Calculated properties

With hybrid DFT (HSE06), we obtain for H_O in W(001)/o-Hf$_{0.5}$Zr$_{0.5}$O$_2$/W(001) (1.9 Å from the terminating plane of the electrode at interface 1, local bonding 2 Hf + 1 W, density per area 7.5×10¹³ cm⁻²) (remark: one site in one model; not checked against measurements) a formation energy with E$_F$ at the electrode Fermi level, relative to H$_2$ and O$_2$ molecules of 4.26 eV. Calculations on C_i in a supercell of m-HfO$_2$(001) between Ti$_3$AlC(001) electrode slabs (in the outermost atomic layer of the electrode at interface 1, areal density 7.5×10¹³ cm⁻²) with hybrid DFT (HSE06) (remark: one site in one model; run without spin; not checked against measurements) yield a formation energy at the electrode's Fermi level (against graphite) of -1.28 eV. With DFT (r2SCAN), we obtain for Cl on O's site in a stack of amorphous HfO2 between W(110) electrodes with 6.2 more O per nm² (1.6 Å from the electrode's outer plane at interface 1, at a site bonded to 1 Hf + 2 W, 8.8×10¹³ per cm²) (remark: one site in one model; includes a wider rearrangement of the stack; not checked against measurements) a formation energy with E$_F$ at the electrode Fermi level, relative to Cl$_2$ and O$_2$ molecules of 4.74 eV. Calculations on interstitial F in a metal/insulator/metal stack of amorphous SiO$_2$ between Ru(0001) electrodes, with 1.1 more O per nm² (at a depth of 3.5 Å into the electrode from interface 2, 10.5×10¹³ cm⁻²) with DFT (r2SCAN) (remark: one site in one model; not checked against measurements) yield a defect formation energy, E$_F$ set by the metal electrode, μ from the total energy of the F$_2$ molecule of 2.49 eV. Calculations on silicon on hafnium's site in a stack of monoclinic HfO$_2$(010) sandwiched between TiN(001) electrodes with 7.5 more oxygen atoms per nm² (in m-HfO$_2$, 3.4 Å from the outermost atomic plane of the electrode at interface 1, coordinated by 7 O, 9.4×10¹³ cm⁻²) with DFT-PBEsol (remark: one site in one model; the defect moves or rebonds away from this site; includes a wider rearrangement of the stack; not checked against measurements) yield a formation energy E$_f$ with E$_F$ set by the electrode (Si and hcp Hf references) of 3.27 eV. Calculations on O on N's site in a stack of amorphous ZrO2 between TiN(001) electrodes with 5.2 more O per nm² (in the electrode's outer plane at interface 1, at a site bonded to 5 Ti, 8.6×10¹³ per cm²) with LAK (remark: one site in one model; not checked against measurements) yield a formation energy with E$_F$ at the electrode Fermi level, relative to O$_2$ and N$_2$ molecules of -2.69 eV. Calculations on a Ta vacancy in a stack of amorphous HfO2 between TaN(001) electrodes with 4.8 more O per nm² (outermost electrode layer at interface 1, site coordinated by 5 N + 1 O, 8.0×10¹³ cm⁻²) with LAK (remark: one site in one model; includes a wider rearrangement of the stack; not checked against measurements) yield a formation energy at the electrode's Fermi level (against bcc Ta) of -1.71 eV. With hybrid DFT (HSE06), we obtain for an O vacancy in an Mo(110)–m-HfO$_2$(010)–Mo(110) sandwich containing 5.6 surplus O atoms per nm² (in m-HfO$_2$, 4.5 Å from the outermost atomic plane of the electrode at interface 1, coordinated by 3 Hf, 9.4×10¹³ cm⁻²) (remark: one site in one model; not checked against measurements) a defect formation energy, E$_F$ set by the metal electrode, μ from the total energy of the O$_2$ molecule of 6.38 eV, an O scavenging energy, site to electrode interstitial (negative if favorable) of 5.87 eV and a ΔE(O: this site → nearer interface), negative if favorable of 2.70 eV.